Computed values

trigonal AlFe2Ba3O9 (P-3m1) | r²SCAN+U | ε″ (interband, 3 eV): 7.3 | ε″ (interband, 5 eV): 0.41
Pd2ZnAl (P4/mmm) | DFT (r2SCAN) | absolute value of eQV_zz/h at the zinc nucleus: 1.55 MHz | highest pure quadrupole resonance frequency of zinc: 0.465 MHz | V_zz(Al): -0.01 ×10²¹ V/m²
RbPt2O3 (R-3m) | r²SCAN shifted to the HSE06 gap + SOC | n_o(589 nm): 2.63 | refractive index along the c axis at 589 nm: 2.02
monoclinic AgNa5Br6 (C2/m) | r²SCAN+rVV10 | CBM effective mass: 0.35 mₑ
K3Sr3OsO8 (R-3m) | hybrid DFT (HSE06) | maximum absolute site-projected moment within Os spheres: 0.45 Bohr magnetons
tetragonal Ni6LiO6F (I4/mmm) | r²SCAN+U | avg. Bader charge (Li): 0.91 e | avg. Bader charge (Ni): 1.30 e | avg. Bader charge (O): -1.31 e | avg. Bader charge (F): -0.86 e
monoclinic W8NbTa2 (C2/m) | DFT (r2SCAN) | shortest W–W bond length: 2.75 Å | Nb–W nearest-neighbor distance: 2.76 Å | Ta–W nearest-neighbor distance: 2.77 Å
trigonal Be8Os3Ti (P3m1) | DFT (r2SCAN) | CIELAB lightness: 79 | a*: -1 | b* coordinate in CIELAB colour space: 0.00 | C*_ab: 1
Cs2TcH9 (P-62m) | DFT (r2SCAN) | avg. Bader charge (Cs): 0.84 e | avg. Bader charge (Tc): 0.99 e | avg. Bader charge (H): -0.30 e
monoclinic VTiAc2O6 (P2_1/c) | r²SCAN+U | modulus of the V atomic spin moment with SO coupling: 2.03 Bohr magnetons
tetragonal Sn3GaRh4Sr2 (P-4m2) | DFT (r2SCAN) | 5s orbital population per Sn atom (occupied states): 1.4 | mean energy of the filled tin 5s states measured from the Fermi level: -7.91 eV | 5p orbital population per Sn atom (occupied states): 2.8 | mean energy of the filled tin 5p states measured from the Fermi level: -3.06 eV
rhombohedral WRu2Ba4O12 (R3m) | DFT (r2SCAN) | shear modulus of elasticity: 60.5 GPa | Young's modulus (Y): 154 GPa | Poisson ratio: 0.27 | crystallographic density D_x: 7.12 g/cc | inverse volume compressibility: 113 GPa | universal anisotropy index (5G_V/G_R + K_V/K_R − 6): 0.46